gas-phase formation of MoO2(CH3)2 and Al(CH3)2Br from MoO2(CH3)Br and Al(CH3)3 via ligand exchange by ωB97M-V//ωB97X-D3(BJ) (remark: not checked against measurements) => reaction enthalpy ΔHr (298 K) -30.4 kJ mol⁻¹, Gibbs free energy of the products relative to the reactants at 100 °C and 1 bar -31.2 kJ mol⁻¹, Gibbs free energy of the products relative to the reactants at 200 °C and 1 bar -31.4 kJ mol⁻¹, Gibbs free energy of the products relative to the reactants at 300 °C and 1 bar -31.7 kJ mol⁻¹, Gibbs free energy of the products relative to the reactants at 400 °C and 1 bar -32.0 kJ mol⁻¹
the gas-phase abstraction Zn(CH3)2 + NH2 → Zn(CH2)(CH3) + NH3 by r2SCAN-D4//ωB97X-D3(BJ) => reaction enthalpy ΔHr (298 K) -29.0 kJ mol⁻¹
gas-phase proton-transfer reaction Ru(OH)Cl(CO)3 + H2O → Ru(OH)2(CO)3 + HCl by PW6B95-D3(BJ)//ωB97X-D3(BJ) (remark: the same calculation in ωB97M-V missed its lab check on transition metals' reaction enthalpies) => reaction enthalpy ΔHr (298 K) 88.8 kJ mol⁻¹
gas-phase proton-transfer reaction TaI5 + H2O2 → Ta(OOH)I4 + HI by CCSD(T)//ωB97X-D3(BJ) (remark: the same calculation in ωB97M-V missed its lab check on transition metals' reaction enthalpies) => reaction enthalpy ΔHr (298 K) -35.1 kJ mol⁻¹
gas-phase proton-transfer reaction TiCl4 + CH3SH → Ti(CH3S)Cl3 + HCl by CCSD(T)//ωB97X-D3(BJ) (remark: the same calculation in ωB97M-V missed its lab check on transition metals' reaction enthalpies) => reaction enthalpy ΔHr (298 K) 39.2 kJ mol⁻¹
the gas-phase abstraction Ni(EtCp)2 + CH3 → Ni(cyclo[C(CH2CH2)CHCHCHCH])(EtCp) + CH4 by ωB97M-V//ωB97X-D3(BJ) (remark: this method missed its lab check on transition metals' reaction enthalpies) => reaction enthalpy ΔHr (298 K) -8.3 kJ mol⁻¹, Gibbs free energy of the products relative to the reactants at 100 °C and 1 bar 2.9 kJ mol⁻¹, Gibbs free energy of the products relative to the reactants at 200 °C and 1 bar 5.7 kJ mol⁻¹, Gibbs free energy of the products relative to the reactants at 300 °C and 1 bar 8.5 kJ mol⁻¹, Gibbs free energy of the products relative to the reactants at 400 °C and 1 bar 11.3 kJ mol⁻¹
the gas-phase protolysis Ni(CH2CHCH2)2 + PH3 → Ni(CH2CHCH2)(PH2) + CH3CHCH2 by CCSD(T)//ωB97X-D3(BJ) (remark: the same calculation in ωB97M-V missed its lab check on transition metals' reaction enthalpies; a large T1 diagnostic) => reaction enthalpy ΔHr (298 K) 78.2 kJ mol⁻¹
gas-phase reaction Hf(N(CH3)2)3Cp + SiH(NH2)3 → HfH(N(CH3)2)3 + Si(NH2)3(cyclo[CHCHCHCHCH]), second reactant: a molecular model of a hydride on nitride; surface modeled: silicon nitride by PBE0-D3(BJ)//ωB97X-D3(BJ) (remark: not checked against measurements) => reaction enthalpy ΔHr (298 K) 144.5 kJ mol⁻¹
gas-phase formation of SnH3Cl and AlH2Cl from SnH2Cl2 and AlH3 via ligand exchange by ωB97M-V//ωB97X-D3(BJ) (remark: not checked against measurements) => reaction enthalpy ΔHr (298 K) -80.6 kJ mol⁻¹, Gibbs free energy of the products relative to the reactants at 100 °C and 1 bar -83.7 kJ mol⁻¹, Gibbs free energy of the products relative to the reactants at 200 °C and 1 bar -84.6 kJ mol⁻¹, Gibbs free energy of the products relative to the reactants at 300 °C and 1 bar -85.5 kJ mol⁻¹, Gibbs free energy of the products relative to the reactants at 400 °C and 1 bar -86.4 kJ mol⁻¹
the gas-phase protolysis ZrF4 + HN(CH3)2 → Zr(N(CH3)2)F3 + HF by CCSD(T)//ωB97X-D3(BJ) (remark: the same calculation in ωB97M-V missed its lab check on transition metals' reaction enthalpies) => reaction enthalpy ΔHr (298 K) 92.7 kJ mol⁻¹
gas-phase proton-transfer reaction B(CH3)(OH)2 + H2O → B(OH)3 + CH4 by PW6B95-D3(BJ)//ωB97X-D3(BJ) => reaction enthalpy ΔHr (298 K) -123.9 kJ mol⁻¹
RhCl(CO)2 + CH3C(O)OH → Rh(CH3C(O)O)(CO)2 + HCl (protonolysis, gas phase) by PW6B95-D3(BJ)//ωB97X-D3(BJ) (remark: the same calculation in ωB97M-V missed its lab check on transition metals' reaction enthalpies) => reaction enthalpy ΔHr (298 K) -36.6 kJ mol⁻¹
gas-phase proton-transfer reaction SiH2Cl2 + CH3SH → SiHCl2SCH3 + H2 by PW6B95-D3(BJ)//ωB97X-D3(BJ) => reaction enthalpy ΔHr (298 K) -55.6 kJ mol⁻¹
gas-phase protolysis Hf(N(CH3)2)4 + CH3OH → Hf(N(CH3)2)3(CH3O) + HN(CH3)2 by ωB97M-V//ωB97X-D3(BJ) (remark: this method missed its lab check on transition metals' reaction enthalpies) => reaction enthalpy ΔHr (298 K) -71.7 kJ mol⁻¹, Gibbs free energy of the products relative to the reactants at 100 °C and 1 bar -77.1 kJ mol⁻¹, Gibbs free energy of the products relative to the reactants at 200 °C and 1 bar -78.3 kJ mol⁻¹, Gibbs free energy of the products relative to the reactants at 300 °C and 1 bar -79.3 kJ mol⁻¹, Gibbs free energy of the products relative to the reactants at 400 °C and 1 bar -80.3 kJ mol⁻¹
gas-phase conversion of the N,N'-dimethylacetamidinate complex Rh(Me-amd)(CO) to RhH(Me-amd)(CH3)(CO) by oxidative addition of CH4, Me-amd: N,N'-dimethylacetamidinate by r2SCAN-D4//ωB97X-D3(BJ) (remark: the same calculation in ωB97M-V missed its lab check on transition metals' reaction enthalpies) => reaction enthalpy ΔHr (298 K) -42.6 kJ mol⁻¹
ligand swap between CpMo(CO)2(C3H5) and Al(CH3)2Cl in the gas phase, forming CpMo(CO)2Cl + Al(CH2CHCH2)(CH3)2 by ωB97M-V//ωB97X-D3(BJ) (remark: not checked against measurements) => reaction enthalpy ΔHr (298 K) 171.7 kJ mol⁻¹, Gibbs free energy of the products relative to the reactants at 100 °C and 1 bar 161.6 kJ mol⁻¹, Gibbs free energy of the products relative to the reactants at 200 °C and 1 bar 158.7 kJ mol⁻¹, Gibbs free energy of the products relative to the reactants at 300 °C and 1 bar 155.8 kJ mol⁻¹, Gibbs free energy of the products relative to the reactants at 400 °C and 1 bar 152.7 kJ mol⁻¹
gas-phase protolysis Sc(Me-amd)3 + H2O2 → Sc(Me-amd)2(OOH) + HMe-amd, HMe-amd: N,N'-dimethylacetamidine, Me-amd: N,N'-dimethylacetamidinate by PBE0-D3(BJ)//ωB97X-D3(BJ) (remark: the same calculation in ωB97M-V missed its lab check on transition metals' reaction enthalpies) => reaction enthalpy ΔHr (298 K) -13.1 kJ mol⁻¹
the gas-phase ligand exchange WBr5 + GeH4 → WHBr4 + GeH3Br by ωB97M-V//ωB97X-D3(BJ) (remark: not checked against measurements; strong spin-orbit coupling is left out) => reaction enthalpy ΔHr (298 K) -3.5 kJ mol⁻¹, Gibbs free energy of the products relative to the reactants at 100 °C and 1 bar -12.9 kJ mol⁻¹, Gibbs free energy of the products relative to the reactants at 200 °C and 1 bar -15.3 kJ mol⁻¹, Gibbs free energy of the products relative to the reactants at 300 °C and 1 bar -17.6 kJ mol⁻¹, Gibbs free energy of the products relative to the reactants at 400 °C and 1 bar -19.9 kJ mol⁻¹
the gas-phase ligand exchange RuF5 + GeH4 → RuHF4 + GeH3F by ωB97M-V//ωB97X-D3(BJ) (remark: not checked against measurements) => reaction enthalpy ΔHr (298 K) -147.9 kJ mol⁻¹, Gibbs free energy of the products relative to the reactants at 100 °C and 1 bar -154.1 kJ mol⁻¹, Gibbs free energy of the products relative to the reactants at 200 °C and 1 bar -155.7 kJ mol⁻¹, Gibbs free energy of the products relative to the reactants at 300 °C and 1 bar -157.3 kJ mol⁻¹, Gibbs free energy of the products relative to the reactants at 400 °C and 1 bar -158.8 kJ mol⁻¹
gas-phase oxygen transfer Rh(hfac)(CO) + N2O → RhO(hfac)(CO) + N2, hfac: hexafluoroacetylacetonate by PW6B95-D3(BJ)//ωB97X-D3(BJ) (remark: the same calculation in ωB97M-V missed its lab check on transition metals' reaction enthalpies) => reaction enthalpy ΔHr (298 K) -125.5 kJ mol⁻¹
gas-phase formation of MoH4 and AlH2Cl from MoH3Cl and AlH3 via ligand exchange by PW6B95-D3(BJ)//ωB97X-D3(BJ) (remark: not checked against measurements) => reaction enthalpy ΔHr (298 K) -2.8 kJ mol⁻¹
gas-phase proton-transfer reaction SiHI2N(CH3)2 + HI → SiI3N(CH3)2 + H2 by r2SCAN-D4//ωB97X-D3(BJ) => reaction enthalpy ΔHr (298 K) -63.1 kJ mol⁻¹
the gas-phase silylation IrCl3 + SiHCl3 → Ir(SiCl3)Cl2 + HCl by PBE0-D3(BJ)//ωB97X-D3(BJ) (remark: not checked against measurements; strong spin-orbit coupling is left out) => reaction enthalpy ΔHr (298 K) -86.7 kJ mol⁻¹
gas-phase protolysis Mo(CH2CHCH2)Cp(CO)2 + H2O2 → Mo(OOH)Cp(CO)2 + CH3CHCH2 by ωB97M-V//ωB97X-D3(BJ) (remark: this method missed its lab check on transition metals' reaction enthalpies) => reaction enthalpy ΔHr (298 K) 25.0 kJ mol⁻¹, Gibbs free energy of the products relative to the reactants at 100 °C and 1 bar 15.8 kJ mol⁻¹, Gibbs free energy of the products relative to the reactants at 200 °C and 1 bar 13.2 kJ mol⁻¹, Gibbs free energy of the products relative to the reactants at 300 °C and 1 bar 10.5 kJ mol⁻¹, Gibbs free energy of the products relative to the reactants at 400 °C and 1 bar 7.9 kJ mol⁻¹